Computed values

crystal  symmetry  case  functional  remark  result
PtNi4Cu4  I4/mmm  (100) surface, 7.6 Å film  PBEsol  -  work function 4.51 eV
CdHg3Ge2Te8  C2  -  PBEsol  -  energy of formation -0.10 eV per atom
InGaAsSb  P-4m2  Sn substituting for As (next to 4 Ga), 1 in 8  PET-OMAD-S (machine-learned potential)  -  substitution energy 0.78 eV
TaNi₃  Pm3̄n, no. 223  Nb dopant on a Ta site, on 1 of 8 sublattice sites  PBEsol+DMFT  -  largest lasting moment of a d shell in the paramagnet 0.095 μB; largest instantaneous moment of a d shell 1.737 μB
ordered Sc₀.₄Ga₀.₂Al₀.₄N  R3m, no. 160  -  HSE06  -  calculated widest gap near the Fermi level 2.227 eV; calculated gap between filled and empty levels 2.227 eV
Ca₂NCl  P6₃/mmc, no. 194  neutral N vacancy defect, simulation box of 32 atoms  r2SCAN  doubtful  net spin moment of the cell 0.333 μB; largest spin moment on one atom 0.013 μB
TiTaV₂Ge₂  P4mm, no. 99  Sc dopant on a Ta site, on 1 of 4 sublattice sites  PBEsol  -  substitution energy -0.75 eV
ordered Hf₀.₅Zr₀.₅AuGe₂  P4mm, no. 99  -  PBEsol  -  density of states within about 0.4 eV of the Fermi level 0.425 states/eV per atom